DFT results

formula, system, theory, remark, result
"model Ru native oxide: disordered RuO2 overlayer on Ru(0001), 3.8 OH per nm²", "bis(ethylcyclopentadienyl)ruthenium adsorbed on a full inhibitor layer of butylphosphonic acid (bound by BuPO3H2 + OH* → PC4H10O3* + H2O; 3.8 per nm²), 1.57 nm² surface unit cell", transition-state theory on rev-vdW-DF2//r²SCAN+rVV10, not checked against measurements; its electronic state is in doubt; one patch of a glass that a learned potential made; with estimated vibrations, Arrhenius desorption activation energy of the intact molecule at 250 °C 0.63 eV; log10 of the rate constant for non-dissociative desorption in s⁻¹ at 150 °C 10.7; log10 of the rate constant for non-dissociative desorption in s⁻¹ at 250 °C 12.2; log10 of the rate constant for non-dissociative desorption in s⁻¹ at 350 °C 13.1
NiAl(110) (clean surface), "bis(ethylcyclopentadienyl)ruthenium adsorbed on a full inhibitor layer of aniline (bound by aniline → C6H6N* + ½ H2; 4.3 per nm²), 0.92 nm² surface unit cell", transition-state theory on rev-vdW-DF2//r²SCAN+rVV10, not checked against measurements; with estimated vibrations, Arrhenius desorption activation energy of the intact molecule at 250 °C 0.58 eV; log10 of the rate constant for non-dissociative desorption in s⁻¹ at 150 °C 11.3; log10 of the rate constant for non-dissociative desorption in s⁻¹ at 250 °C 12.7
amorphous SiO2 surface with an OH density of 4.1 nm⁻², "bis(ethylcyclopentadienyl)ruthenium adsorbed on a full inhibitor layer of (tert-butyl)(dimethylamino)dimethylsilane (bound by SiMe2(tBu)(NMe2) + H* → SiC6H15* + C2H7N; 2.1 per nm²), less one molecule per cell,, 1.45 nm² surface unit cell", transition-state theory on rev-vdW-DF2//r²SCAN+rVV10, not checked against measurements; one patch of a glass that a learned potential made; the slab has a lower form; with estimated vibrations, Arrhenius desorption activation energy of the intact molecule at 250 °C 0.68 eV; log10 of the rate constant for non-dissociative desorption in s⁻¹ at 150 °C 10.1; log10 of the rate constant for non-dissociative desorption in s⁻¹ at 250 °C 11.7; log10 of the rate constant for non-dissociative desorption in s⁻¹ at 350 °C 12.7
amorphous Al2O3 surface with an OH density of 7.2 nm⁻², "Mo(CO)6 adsorbed on a full inhibitor layer of trimethoxy(phenyl)silane (bound by SiPh(OMe)3 + H* → SiC8H11O2* + CH4O; 1.8 per nm²), less one molecule per cell,, 1.11 nm² surface unit cell", transition-state theory on HSE06-D3(BJ)//r²SCAN+rVV10, not checked against measurements; one patch of a glass that a learned potential made; the slab has a lower form; with estimated vibrations, Arrhenius desorption activation energy of the intact molecule at 250 °C 0.82 eV; log10 of the rate constant for non-dissociative desorption in s⁻¹ at 150 °C 7.6; log10 of the rate constant for non-dissociative desorption in s⁻¹ at 250 °C 9.5; log10 of the rate constant for non-dissociative desorption in s⁻¹ at 350 °C 10.8
clean tungsten-terminated WC(0001), "HfCl4 adsorbed on a full inhibitor layer of (dimethylamino)trimethylsilane (bound by SiMe3(NMe2) → SiC4H12N* + CH3*; 1.1 per nm²), 0.88 nm² surface unit cell", transition-state theory on optB88-vdW//r²SCAN+rVV10, not checked against measurements; with estimated vibrations, Arrhenius desorption activation energy of the intact molecule at 250 °C 1.72 eV; log10 of the rate constant for non-dissociative desorption in s⁻¹ at 150 °C -3.0; log10 of the rate constant for non-dissociative desorption in s⁻¹ at 250 °C 1.0; log10 of the rate constant for non-dissociative desorption in s⁻¹ at 350 °C 3.6
"amorphous Si3N4 with 4.3 NH2 and 4.3 NH per nm², carrying the product of N-H* + Ru(EtCp)(NC4H4) → N-Ru(EtCp)* + pyrrole", "H2 adsorbed, 1.16 nm² cell", transition-state theory on r²SCAN+rVV10, not checked against measurements; one patch of a glass that a learned potential made; the precursor's own reaction is doubtful; the slab has a lower form, Arrhenius desorption activation energy of the intact molecule at 250 °C 0.00 eV; log10 of the desorption prefactor of the molecularly adsorbed species in s⁻¹ at 250 °C 12.9; log10 of the rate constant for non-dissociative desorption in s⁻¹ at 150 °C 12.8; log10 of the rate constant for non-dissociative desorption in s⁻¹ at 250 °C 12.9; log10 of the rate constant for non-dissociative desorption in s⁻¹ at 350 °C 12.9; log10 of the rate constant for non-dissociative desorption in s⁻¹ at 450 °C 12.8
bare TiN(100), "Mo(CO)6 adsorbed on a full inhibitor layer of methanesulfonic acid (bound by MeSO3H → CH3SO3* + ½ H2; 5.6 per nm²), less one molecule per cell,, 1.78 nm² cell", transition-state theory on r²SCAN+rVV10, not checked against measurements; with estimated vibrations, Arrhenius desorption activation energy of the intact molecule at 250 °C 0.74 eV; log10 of the desorption prefactor of the molecularly adsorbed species in s⁻¹ at 250 °C 16.4; log10 of the rate constant for non-dissociative desorption in s⁻¹ at 150 °C 7.6; log10 of the rate constant for non-dissociative desorption in s⁻¹ at 250 °C 9.3; log10 of the rate constant for non-dissociative desorption in s⁻¹ at 350 °C 10.4
bare W(110) surface, "tetrakis(dimethylamido)hafnium adsorbed on a full inhibitor layer of imidazole (bound by imidazole → C3H3N2* + ½ H2; 6.1 per nm²), 1.48 nm² surface unit cell", transition-state theory on optB88-vdW//r²SCAN+rVV10, not checked against measurements; with estimated vibrations, Arrhenius desorption activation energy of the intact molecule at 250 °C 0.75 eV; log10 of the rate constant for non-dissociative desorption in s⁻¹ at 150 °C 10.2; log10 of the rate constant for non-dissociative desorption in s⁻¹ at 250 °C 11.9; log10 of the rate constant for non-dissociative desorption in s⁻¹ at 350 °C 13.0
bare Ru(0001), "tetrakis(dimethylamido)hafnium adsorbed on a full inhibitor layer of 1,3-diisopropylimidazol-2-ylidene (bound by IiPr → C9H15N2* + ½ H2; 1.9 per nm²), less one molecule per cell,, 1.57 nm² cell", transition-state theory on r²SCAN+rVV10, not checked against measurements; it binds more strongly between the inhibitors; rates may be too high at low temperature; with estimated vibrations, Arrhenius desorption activation energy of the intact molecule at 250 °C 1.12 eV; log10 of the desorption prefactor of the molecularly adsorbed species in s⁻¹ at 250 °C 19.1; log10 of the rate constant for non-dissociative desorption in s⁻¹ at 150 °C 5.8; log10 of the rate constant for non-dissociative desorption in s⁻¹ at 250 °C 8.3; log10 of the rate constant for non-dissociative desorption in s⁻¹ at 350 °C 10.1
bare Cu(111) surface, "TiBr4 adsorbed on a full inhibitor layer of butanethiol (bound by BuSH → C4H9S* + ½ H2; 6.1 per nm²), less one molecule per cell,, 1.48 nm² surface unit cell", transition-state theory on r²SCAN+rVV10, not checked against measurements; with estimated vibrations, Arrhenius desorption activation energy of the intact molecule at 400 °C 0.72 eV; log10 of the desorption prefactor of the molecularly adsorbed species in s⁻¹ at 400 °C 16.8; log10 of the rate constant for non-dissociative desorption in s⁻¹ at 250 °C 9.8; log10 of the rate constant for non-dissociative desorption in s⁻¹ at 400 °C 11.4; log10 of the rate constant for non-dissociative desorption in s⁻¹ at 550 °C 12.4
bare W2N(001) with the tetragonal β-Mo2N structure, "HfCl4 adsorbed, 1.46 nm² surface unit cell", transition-state theory on rev-vdW-DF2//r²SCAN+rVV10, not checked against measurements; its electronic state is in doubt; the slab has a lower form, Arrhenius desorption activation energy of the intact molecule at 250 °C 3.90 eV; log10 of the rate constant for non-dissociative desorption in s⁻¹ at 150 °C -27.7; log10 of the rate constant for non-dissociative desorption in s⁻¹ at 250 °C -18.8; log10 of the rate constant for non-dissociative desorption in s⁻¹ at 350 °C -12.8; log10 of the rate constant for non-dissociative desorption in s⁻¹ at 450 °C -8.5
"bare cubic TaN(100), distorted", "MoCl5 adsorbed, 1.54 nm² surface unit cell", transition-state theory on r²SCAN+rVV10, not checked against measurements; a structure isn't fully relaxed; includes a rearrangement of the surface; the ideal slab's distortion is peculiar to this cell, Arrhenius desorption activation energy of the intact molecule at 250 °C 8.14 eV; log10 of the desorption prefactor of the molecularly adsorbed species in s⁻¹ at 250 °C 19.4; log10 of the rate constant for non-dissociative desorption in s⁻¹ at 150 °C -77.6; log10 of the rate constant for non-dissociative desorption in s⁻¹ at 250 °C -59.0; log10 of the rate constant for non-dissociative desorption in s⁻¹ at 350 °C -46.4; log10 of the rate constant for non-dissociative desorption in s⁻¹ at 450 °C -37.4
amorphous HfO2 surface with an OH density of 6.7 nm⁻², "trimethylgallium adsorbed on a full inhibitor layer of (dimethylamino)trimethylsilane (bound by SiMe3(NMe2) + H* → SiC3H9* + C2H7N; 2.5 per nm²), less one molecule per cell,, 1.19 nm² surface unit cell", transition-state theory on HSE06-D3(BJ)//r²SCAN+rVV10, not checked against measurements; one patch of a glass that a learned potential made; with estimated vibrations, Arrhenius desorption activation energy of the intact molecule at 250 °C 1.14 eV; log10 of the rate constant for non-dissociative desorption in s⁻¹ at 150 °C 6.0; log10 of the rate constant for non-dissociative desorption in s⁻¹ at 250 °C 8.6; log10 of the rate constant for non-dissociative desorption in s⁻¹ at 350 °C 10.4
"OH-terminated wz-CoO(0001), 5.7 bridge-bonded OH per nm², a model for cobalt's native oxide", "bis(ethylbenzene)molybdenum adsorbed, 1.40 nm² surface unit cell", transition-state theory on HSE06-D3(BJ)//r²SCAN+rVV10, not checked against measurements, Arrhenius desorption activation energy of the intact molecule at 250 °C 0.98 eV; log10 of the rate constant for non-dissociative desorption in s⁻¹ at 150 °C 6.7; log10 of the rate constant for non-dissociative desorption in s⁻¹ at 250 °C 8.9; log10 of the rate constant for non-dissociative desorption in s⁻¹ at 350 °C 10.4; log10 of the rate constant for non-dissociative desorption in s⁻¹ at 450 °C 11.5
a-WO3 surface (4.1 OH nm⁻²) representing the native oxide of tungsten, "bis(ethylbenzene)molybdenum adsorbed, 1.46 nm² surface unit cell", transition-state theory on rev-vdW-DF2//r²SCAN+rVV10, not checked against measurements; an electron probably moves on adsorption; one patch of a glass that a learned potential made; the adsorbed molecule is an ion, Arrhenius desorption activation energy of the intact molecule at 250 °C 1.32 eV; log10 of the rate constant for non-dissociative desorption in s⁻¹ at 150 °C 2.6; log10 of the rate constant for non-dissociative desorption in s⁻¹ at 250 °C 5.6; log10 of the rate constant for non-dissociative desorption in s⁻¹ at 350 °C 7.6; log10 of the rate constant for non-dissociative desorption in s⁻¹ at 450 °C 9.1
"Ge(100)-(2×1), with one H on each dimer atom", "MoO2Cl2 adsorbed, 1.28 nm² cell", transition-state theory on r²SCAN+rVV10, not checked against measurements, Arrhenius desorption activation energy of the intact molecule at 250 °C 0.36 eV; log10 of the desorption prefactor of the molecularly adsorbed species in s⁻¹ at 250 °C 16.5; log10 of the rate constant for non-dissociative desorption in s⁻¹ at 150 °C 12.1; log10 of the rate constant for non-dissociative desorption in s⁻¹ at 250 °C 13.0